At the HSE06 level, a fluorine substitutional on oxygen (F_O) (site 5 of 5) in triclinic U3H2O10 (space group P-1) (1/20 substitution) (remark: doubtful) shows a computed largest energy gap near the Fermi level of 2.370 eV.
According to DD-r2SCANH, a titanium substitutional on chromium (Ti_Cr) in monoclinic Ca2CrTaO6 (space group C2/m) (1/4 substitution) (remark: not the ground state; doubtful: the run may have ended in a false, metastable or unconverged electronic or spin state) has a computed largest energy gap near the Fermi level of 2.653 eV, a computed HOMO-LUMO energy gap ΔEHL of 1.625 eV and a total spin magnetic moment of the cell of 10 μB.